DFT results

P4/nmm Ba2OTe(001) on I4/mmm Sr4As2O(001) by r²SCAN+rVV10 -> separation work 0.866 J/m², shortest distance across the interface 3.35 Å, interface dipole -0.129 eV
tetragonal Rb2HgO2 (101) on an orthorhombic Cu3AsS4 (010) substrate by r²SCAN+rVV10 -> separation work 0.302 J/m², shortest distance across the interface 3.22 Å, interface dipole -1.67 eV
rhombohedral RbPrSe2 (10-14) on a rhombohedral RbLaS2 (10-14) substrate by r²SCAN+rVV10 -> separation work 0.923 J/m², shortest distance across the interface 2.90 Å, interface dipole 0.337 eV
tetragonal Ta2Ni (110) on a cubic LaMg (111) substrate by r²SCAN+rVV10 -> separation work 3.27 J/m², shortest distance across the interface 2.85 Å, ΔΦ (film relative to the substrate) 1.53 eV
t-ZrO2 (001) on a monoclinic HfZrO4 (001) [ferroelectric hafnia (100)] substrate by r²SCAN+rVV10 -> separation work 3.48 J/m², shortest distance across the interface 2.13 Å, interface dipole -0.139 eV
hexagonal C (0001) on a B1 MgO (100) substrate, fit 2 by r²SCAN+rVV10 (remark: this method failed a lab check: work of separation) -> separation work 0.322 J/m²
fcc Cu (111) on a rhombohedral KTbS2 (10-14) substrate, fit 3 by r²SCAN+rVV10 (remark: this method failed a lab check: work of separation) -> separation work 0.884 J/m²
anti-ThCr2Si2-type Gd2BiO2 (001) on a cubic SrTiO3 (100) substrate by r²SCAN+rVV10 (remark: this method failed a lab check: work of separation) -> separation work 3.12 J/m²
face-centered cubic Pt (111) on a triclinic Mg2V2O7 (001) substrate by r²SCAN+rVV10 (remark: this method failed a lab check: work of separation) -> separation work 0.835 J/m²
Pm-3m TbMg(110) on Cmcm TiSi2(021) by r²SCAN+rVV10 -> separation work 2.81 J/m², shortest distance across the interface 2.55 Å, ΔΦ (film relative to the substrate) -1.23 eV
monoclinic CuAl (001) on a cubic antiperovskite Ca3PN (110) substrate by r²SCAN+rVV10 (remark: this method failed a lab check: work of separation) -> separation work 1.90 J/m²
Pm-3m CsCl(110) on F-43m ZnSe(110) by r²SCAN+rVV10 -> separation work 0.259 J/m², shortest distance across the interface 3.74 Å, interface dipole -0.367 eV
cubic Ir (100) on an orthorhombic PdS2 (001) substrate by r²SCAN+rVV10 (remark: this method failed a lab check: work of separation) -> separation work 2.25 J/m²
cubic LuS (100) on a rhombohedral YOF (0001) substrate by r²SCAN+rVV10 (remark: this method failed a lab check: work of separation) -> separation work 0.542 J/m²
Ir(111) on LiCl(001) (rock salt structure) by r²SCAN+rVV10 (remark: this method failed a lab check: a work of adhesion's change between two substrates) -> ideal work of separation (W_sep) 0.450 J/m², work of adhesion (lesser of the work of separation and twice the metal surface energy) 0.447 J/m², wetting angle 148 deg
R-3 NiTiO3(0001) on P-3m1 SrMg2As2(0001) by r²SCAN+rVV10 -> separation work 1.60 J/m², shortest distance across the interface 1.99 Å, interface dipole -0.311 eV
cubic Ar (100) on a tetragonal Cu2HgGeS4 (001) substrate by r²SCAN+rVV10 -> separation work 0.120 J/m², shortest distance across the interface 3.42 Å, interface dipole -0.156 eV
cubic GaAs (110) on an α-SrTa2O6 (001) substrate, fit 2 by r²SCAN+rVV10 -> separation work 0.543 J/m², shortest distance across the interface 2.00 Å, interface dipole 1.17 eV
Im-3m Na(110) on Fd-3m PrPt2(100), fit 2 by r²SCAN+rVV10 -> separation work 1.35 J/m², shortest distance across the interface 2.77 Å, ΔΦ (film relative to the substrate) -1.33 eV
P63/mmc V2AlC(0001) on P63/mmc MoTe2(0001) by r²SCAN+rVV10 (remark: this method failed a lab check: work of separation) -> separation work 1.76 J/m²
body-centered cubic Nb (110) on a tetragonal La2Pd2O5 (100) substrate by r²SCAN+rVV10 (remark: this method failed a lab check: work of separation) -> separation work 3.90 J/m²
orthorhombic GdScO3 (110) on a hexagonal GaN (10-10) substrate by r²SCAN+rVV10 -> separation work 2.06 J/m², shortest distance across the interface 1.89 Å, interface dipole -0.396 eV
monoclinic Zn2V2O7 (111) on a tetragonal MgF2 (100) substrate by r²SCAN+rVV10 -> separation work 1.06 J/m², shortest distance across the interface 2.02 Å, interface dipole -0.395 eV
Fddd TiSi2(111) on C2/m Al2O3(100) by r²SCAN+rVV10 (remark: this method failed a lab check: work of separation) -> separation work 0.356 J/m²
tetragonal AlGaAs2 (100) [zincblende (110)] on a trigonal HfS2 (0001) substrate by r²SCAN+rVV10 -> separation work 0.219 J/m², shortest distance across the interface 3.26 Å, interface dipole -0.191 eV
tetragonal CdSnAs2 (101) on a TiO2 (100) [P42/mnm] substrate by r²SCAN+rVV10 -> separation work 0.335 J/m², shortest distance across the interface 2.28 Å, interface dipole -0.612 eV
body-centered cubic Na (100) on a cubic TaIr3 (100) substrate by r²SCAN+rVV10 -> separation work 1.95 J/m², shortest distance across the interface 2.86 Å, ΔΦ (film relative to the substrate) -2.33 eV
pyrochlore-type La2Zr2O7 (110) on an orthorhombic YF3 (010) substrate by r²SCAN+rVV10 -> separation work 0.815 J/m², shortest distance across the interface 2.18 Å, interface dipole -1.03 eV
TaN (10-11) [P-6m2] on an orthorhombic MoP2 (111) substrate by r²SCAN+rVV10 -> separation work 4.07 J/m², shortest distance across the interface 2.49 Å, ΔΦ (film relative to the substrate) -0.653 eV
orthorhombic ZrSi (010) on a cubic TiN (100) substrate by r²SCAN+rVV10 -> separation work 1.43 J/m², shortest distance across the interface 1.89 Å, ΔΦ (film relative to the substrate) 1.74 eV
P63/mmc WSe2(0001) on Pm-3m SrZrO3(100) by r²SCAN+rVV10 -> separation work 0.504 J/m², shortest distance across the interface 3.07 Å, interface dipole -0.0734 eV
P63/mmc Mg(0001) on C2/m Ta2Te3(20-1) by r²SCAN+rVV10 -> separation work 0.582 J/m², shortest distance across the interface 2.86 Å, ΔΦ (film relative to the substrate) -0.968 eV